Within GGA-PBE, ZrCuInBi [P4/nmm] is found to have an a-axis lattice constant of 4.178 Å, a cell length c of 9.832 Å, a mass density of 9.260 g/cm3, a mean distance to the closest neighbouring atom of 2.889 Å and a shortest nearest-neighbor distance of 2.788 Å. $\mathrm{Ge_{As}}$ (next to 3 Al and 1 In) in In$_3$AlP$_2$As$_2$ [R3m] (25% Ge doping) was studied in GGA-PBE, where its a-axis lattice constant equals 4.213 Å, its cell length c equals 41.53 Å, its average bond length at the dopant site (4 nearest neighbors) equals 2.594 Å and its relative change in volume per atom equals 0.631 %. rhombohedral perovskite LAO was studied in GGA-PBEsol, where its a-axis lattice constant equals 5.353 Å and its cell length c equals 13.04 Å. When it is measured, a = 3.793 Å (perovskite, pseudocubic lattice parameter). Within GGA-PBEsol, InGaSbAs [R3m] is found to have an a-axis lattice constant of 4.314 Å, a cell length c of 21.11 Å, a mass density of 5.582 g/cm3, a mean distance to the closest neighbouring atom of 2.548 Å and a shortest nearest-neighbor distance of 2.453 Å. $\mathrm{S_{I}}$ in CsBa$_2$PI$_2$ [P-6m2] (1 in every 8 substituted) was studied in r²SCAN, where its a-axis lattice constant equals 4.717 Å, its cell length c equals 13.58 Å, its average bond length at the dopant site (6 nearest neighbors) equals 3.391 Å and its relative change in volume per atom equals -2.052 %. Within r²SCAN, $\mathrm{S_{O}}$ (next to 4 Zn) in MgZn$_5$O$_6$ [P2] (1 in every 12 substituted) is found to have an a-axis lattice constant of 4.642 Å, a lattice parameter b of 4.639 Å, a cell length c of 7.277 Å, an average bond length at the dopant site (4 nearest neighbors) of 2.232 Å and a relative change in volume per atom of 4.365 %. Within r²SCAN, $\mathrm{P_{Si}}$ (site 1 of 3) in Ge$_5$Si$_3$ [Cm] (16.7% P doping) is found to have an a-axis lattice constant of 14.59 Å, a lattice parameter b of 3.929 Å, a cell length c of 6.846 Å, an average bond length at the dopant site (4 nearest neighbors) of 2.420 Å and a relative change in volume per atom of -0.042 %. Within PBE+D3(BJ), InGaSe$_3$ [R3m] is found to have an a-axis lattice constant of 3.934 Å, a cell length c of 28.41 Å, a mass density of 5.513 g/cm3, a mean distance to the closest neighbouring atom of 2.519 Å and an avg. interlayer spacing of 9.471 Å. Within GGA-PBEsol, a film with its surfaces parallel to the (010) planes of GaAl$_2$N$_3$ (~14 Å slab cut parallel to the {110} planes of the cubic parent structure) is found to have an a-axis lattice constant of 3.127 Å, a lattice parameter b of 4.415 Å, a mean distance to the closest neighbouring atom of 1.873 Å and a distance between the outermost atomic planes of 12.57 Å. $\mathrm{Ge_{Si}}$ in stishovite (silicon dioxide) [P4$_2$/mnm] (1 in every 8 substituted) was studied in GGA-PBEsol, where its a-axis lattice constant equals 4.224 Å, its cell length c equals 2.709 Å, its average bond length at the dopant site (6 nearest neighbors) equals 1.861 Å and its relative change in volume per atom equals 2.408 %. Within rVV10, $\mathrm{Sb_{Se}}$ in WMo$_3$Se$_2$Te$_6$ [Imm2] (1 in every 4 substituted) is found to have an a-axis lattice constant of 3.571 Å, a lattice parameter b of 27.63 Å, a cell length c of 6.173 Å, an average bond length at the dopant site (3 nearest neighbors) of 2.783 Å and a relative change in volume per atom of -0.008 %. $\mathrm{H_{O}}$ (site 1 of 4) in Ba$_3$ZrSn$_2$O$_9$ [P4/mmm] (1 in every 18 substituted) was studied in GGA-PBEsol, where its a-axis lattice constant equals 4.174 Å, its cell length c equals 12.54 Å, its average bond length at the dopant site (2 nearest neighbors) equals 2.089 Å and its relative change in volume per atom equals 1.648 %.